Calculated properties

cubic LaY3N4 (space group Pm-3m, #221) | AM05 (remark: doubtful: it includes the strain energy of another functional's geometry) | mixing energy relative to LaN and YN in the Fm-3m structure: 71.68 meV/atom